HSE06 predicts that the (10-10) face of BiNa3 (P-3c1) (d_slab = 13.5 Å) has an electron affinity χ of 3.44 eV.

rev-vdW-DF2 gives the (010) surface of Ca2PtAu (Amm2) (3.9 Å film) (remark: doubtful) a N(E) within ~0.2 eV of EF of 0.599 states/eV per atom.

PET-MAD-S 1.6 (machine-learned potential) gives CuLi2Na2FrP2 (C2/m) an arithmetic mean of the Voigt and Reuss shear moduli of 9.94 GPa, an E_Hill of 25.88 GPa, a max. Γ phonon freq. (computed cell) of 566.3 cm-1, a VRH Poisson's ratio of 0.302, a longitudinal acoustic velocity (polycrystalline average) of 3.273 km/s and an aggregate shear-wave velocity VS of 1.743 km/s.

HSE06 gives the (110) face of Cu3NiPt (Imm2) (d_slab = 4.2 Å) a N(E) within ~0.2 eV of EF of 0.353 states/eV per atom.

r2SCAN predicts that Al8IrTi2 (P4/mmm) has a cell volume per atom of 16.0 A^3/atom.

r2SCAN+SOC predicts that the (10-11) surface of IrRhPd (P-3m1) (9.2 Å film) has an electron work function of 5.15 eV.

HSE06 predicts that the (11-20) face of KHS (R3m) (d_slab = 7.4 Å) has a geometric slab thickness excluding atomic radii of 6.002 angstrom and a minimum interatomic distance of 1.345 angstrom.

PBEsol gives CoLuH3 (Cmcm) a Debye temperature ΘD from the average sound velocity of 451.2 K.

r2SCAN+SOC predicts that a neutral As vacancy defect (v_As) in Rh6MgSiAs3 (P-6m2) (calculated in a cell of 33 atoms) has a N(E) within ~0.4 eV of EF of 0.464 states/eV per atom.

rVV10 gives a freestanding sheet of NpOI (P4/nmm) (layer number N = 1) (remark: doubtful) a N(E) within ~0.2 eV of EF of 1.280 states/eV per atom and a spin polarisation of the electronic states near the Fermi level of 100 %.

LDA predicts that the (11-20) surface of Au3Cu (R-3m) (8.5 Å film) has an electron work function of 4.98 eV.

PET-OMat-S (machine-learned potential) predicts that SrAu2SnSe4 (I222) has an E_form of -0.67 eV per atom.